DFT results

formula, symmetry, system, functional, result
orthorhombic CI₂Se₄, #33, under an applied pressure of 6 GPa, HSE06+D3, maximum distance from I to its first-shell neighbors 2.779 angstrom; relative volume change -25.46 %
triclinic C₄H₅IN₂O, #2, under an applied pressure of 4 GPa, r²SCAN+D3(BJ), maximum distance from I to its first-shell neighbors 2.038 angstrom; relative volume change -17.18 %
triclinic C₈H₂₀Cu₂I₂N₄S₄, #2, under an applied pressure of 0.5 GPa, r²SCAN+D3(BJ), maximum distance from I to its first-shell neighbors 2.638 angstrom; relative volume change -3.522 %
I2Br, C2, -0.5% uniaxial strain along [100], r²SCAN+D3(BJ), maximum distance from I to its first-shell neighbors 2.882 angstrom
C3H4I2O2, P21/c, at 1.5 GPa, HSE06+D3, maximum distance from I to its first-shell neighbors 2.133 angstrom; relative volume change -12.40 %
orthorhombic POI₃, #31, +1.5% uniaxial deformation along [001], HSE06+D3, maximum distance from I to its first-shell neighbors 2.903 angstrom; average strain perpendicular to the loading direction -0.225 %
orthorhombic IF₅, #36, under an applied pressure of 4 GPa, HSE06+D3, maximum distance from I to its first-shell neighbors 1.929 angstrom; relative volume change -17.97 %
orthorhombic HgBrI, #36, -, HSE06+D3, maximum distance from I to its first-shell neighbors 2.617 angstrom
monoclinic FeLiBr₂I₂, #5, -0.75% isotropic strain within the (001) plane, HSE06, maximum distance from I to its first-shell neighbors 2.810 angstrom; εzz (z normal to the (001) plane) 0.550 %
orthorhombic MgRb₂IBr₃, #71, under an applied pressure of 6 GPa, HSE06, maximum distance from I to its first-shell neighbors 2.661 angstrom; relative volume change -19.58 %
orthorhombic C₄H₆I₂N₂Zn, #63, under an applied pressure of 2 GPa, r²SCAN+D3(BJ), maximum distance from I to its first-shell neighbors 2.515 angstrom; relative volume change -13.34 %
monoclinic TiK₂Br₄I₂, #12, under an applied pressure of 1.5 GPa, HSE06, maximum distance from I to its first-shell neighbors 2.747 angstrom; relative volume change -11.18 %
triclinic IAtCl₂, #2, -, HSE06+D3, maximum distance from I to its first-shell neighbors 2.545 angstrom
monoclinic BiSeI, #11, -1% isotropic strain within the (100) plane, r²SCAN+D3(BJ), maximum distance from I to its first-shell neighbors 3.294 angstrom; εzz (z normal to the (100) plane) 1.382 %
orthorhombic K₂SI₃Br₃, #42, +0.8% isotropic strain within the (001) plane, HSE06, maximum distance from I to its first-shell neighbors 2.701 angstrom
IBr3, P-1, -, HSE06+D3, maximum distance from I to its first-shell neighbors 2.877 angstrom